Ru2CuAl6 (C2/m, #12)
functional: r²SCAN
cell length a: 8.951 Å
length of lattice vector b: 3.131 Å
cell length c: 9.450 Å
density: 5.723 g/cm³
average nearest-neighbor distance: 2.574 Å
interaxial angle β in the conventional cell: 110.5 °

HfZrN2 (P4/mmm, #123), pressurized to 6 GPa
functional: GGA-PBEsol
relative volume variation: -2.030 %

CdZn5S5Se (P3m1)
functional: SCAN
calculated lowest direct band-gap energy E_dir: 1.646 eV

YGa2N3 (Cm)
functional: PET-MAD-S 1.6 (machine-learned potential)
cell volume per atom: 14 Å³ per atom

α-NaAlO2 (R-3m)
functional: HSE06@PBE
calculated lowest direct band-gap energy E_dir: 7.126 eV

NbWCN (Pmm2), +1.5% shear strain between [001] and [010]
functional: rev-vdW-DF2
density of states N(E) averaged over approximately EF ± 0.2 eV: 0.116 states/eV per atom

InCu7O4 (C2/m, #12), -1% equibiaxial strain in (001)
functional: MACE-MPA-0 (machine-learned potential)
cell volume per atom: 14 Å³ per atom

FeMo2 (P-3m1, #164), P-3m1 ordering, 50% unlike pairs
functional: MS2
density of states N(E) averaged over approximately EF ± 0.4 eV: 0.724 states/eV per atom
spin polarization near the Fermi level: 12.41 %
largest local spin magnetic moment μ_spin: 2.533 μB
relative energy taking the P-3m1 atomic ordering with 67% unlike-species pairs as zero: 31.58 meV atom⁻¹

CsCl-type CsI (Pm-3m), at 8 GPa
functional: GGA-PBE
remark: doubtful
direction-averaged hole mass mh (harmonic mean): 0.585 m_e

cinnabar-type HgSe (P3121), +3% biaxial strain in the (10-10) plane
functional: GGA-PBEsol
strain energy: 6.472 meV atom⁻¹
average in-plane stress (tensile positive): 1.250 GPa

TiBi2FeO6 (C2/m, #12)
functional: GGA-PBEsol
remark: doubtful
magnetization M: 0.1 μB/atom

Ag2In2Sn (Cm, #8), +2% equibiaxial strain in (100)
functional: GGA-PBEsol
density of states N(E) averaged over approximately EF ± 0.2 eV: 0.387 states/eV per atom
strain energy: 0.941 meV atom⁻¹
average in-plane stress (tensile positive): 0.696 GPa